DFT results

Sr-Cd-In-Bi compound SrCdInBi$_2$ (R$\bar{3}$m); DFT (r2SCAN); ΔH$_f$ -0.49 eV per atom
Co4PdZn5 (P21); DFT (r2SCAN); ΔH$_f$ -0.10 eV per atom
GeSb$_2$S$_7$ (P$\bar{1}$); r2SCAN+rVV10; ΔH$_f$ -0.19 eV per atom
GdIrO3 (I4/mmm); DFT (r2SCAN); ΔH$_f$ -2.09 eV per atom
Nd-Zr-Ta compound NdZr$_3$Ta$_2$ (Cmcm); DFT (r2SCAN); ΔH$_f$ 0.07 eV per atom
silver ruthenium tantalum oxide AgRuTaO$_5$ (P2$_1$/c); DFT (r2SCAN); ΔH$_f$ -1.79 eV per atom
FeBSe$_3$ (Pnma); r2SCAN+rVV10; ΔH$_f$ -0.15 eV per atom
ScSbF6 (P1); r2SCAN+rVV10; ΔH$_f$ -3.38 eV per atom
hafnium vanadium germanide Hf$_6$V$_2$Ge (P6$_3$/mmc); DFT (r2SCAN); ΔH$_f$ -0.10 eV per atom
titanium nitride Ti$_4$N (Cmmm); DFT (r2SCAN); ΔH$_f$ -0.84 eV per atom
Sc-Re compound Sc$_2$Re (Cmcm); DFT (r2SCAN); ΔH$_f$ 0.06 eV per atom
SrZnSn5 (Cc); DFT (r2SCAN); ΔH$_f$ -0.18 eV per atom
ruthenium silicide RuSi$_3$ (P2$_1$); DFT (r2SCAN); ΔH$_f$ -0.30 eV per atom
beryllium manganese oxide BeMnO$_3$ (R$\bar{3}$); r2SCAN+U; ΔH$_f$ -2.15 eV per atom
V2O5 (Pnma); r2SCAN+rVV10; ΔH$_f$ -2.50 eV per atom [observed: V2O5 (orthorhombic, Pmmn): formation enthalpy -1551 kJ/mol, or -2.296 eV/atom (298 K)]
platinum gold molybdenum oxide PtAu$_2$MoO$_6$ (Pbca); DFT (r2SCAN); ΔH$_f$ -0.95 eV per atom
FeAlSb (P3m1); r2SCAN+rVV10; ΔH$_f$ -0.13 eV per atom
FeRu (P63/mmc); DFT (PBEsol); ΔH$_f$ 0.14 eV per atom
Pb2OI2 (C2/m); r2SCAN+rVV10; ΔH$_f$ -0.95 eV per atom
tantalum fluoride TaF (R$\bar{3}$m); DFT (r2SCAN); ΔH$_f$ -1.88 eV per atom
zinc-blende LiI; DFT (r2SCAN); ΔH$_f$ -1.39 eV per atom [observed: LiI (Fm-3m): formation enthalpy -270.41 kJ/mol, or -1.4013 eV/atom (298.15 K)]
Ga$_2$Mg$_2$PN$_5$ (Pca2$_1$); r2SCAN+rVV10; ΔH$_f$ -0.95 eV per atom
magnesium zirconium oxide Mg$_2$ZrO$_4$ (R$\bar{3}$m); DFT (r2SCAN); ΔH$_f$ -3.16 eV per atom
cadmium bromide Cd$_{17}$Br$_{32}$ (R$\bar{3}$m); r2SCAN+rVV10; ΔH$_f$ -0.99 eV per atom